Formula; Symmetry; System; Method; Result; experiment
cubic antimony trioxide; -; -; r²SCAN+D4; hole effective mass (harmonic mean over directions) 2.146 mₑ; -
α-quartz SiO2; P3221; +2% uniaxial strain along [0001], other dimensions held; AM05; "energy relative to the unstrained structure 1.706 meV/atom; uniaxial stress σ (positive in tension) 2.189 GPa"; -
Nb2Mo2SSe7; P3m1, trigonal; -1% isotropic strain within the (0001) plane; GFN1-xTB (tight binding); "DOS within ~0.4 eV of EF 0.525 states/eV per atom; energy relative to the unstrained structure 1.518 meV/atom; mean in-plane stress σ∥ (positive = tensile) -1.423 GPa"; -
A15 Mo3Al; Pm-3n; +1.2% biaxial strain in the (001) plane; DFT (r2SCAN); "ρ 8.471 g/cm^3; average nearest-neighbor distance ⟨dNN⟩ 2.555 Å; smallest first-neighbour distance of aluminum 2.761 Å; maximum first-shell Al–neighbour separation r_max 2.800 Å; out-of-plane strain normal to (001) -0.651 %"; unstrained Mo3Al (Pm-3n): density = 8.2 g/cm³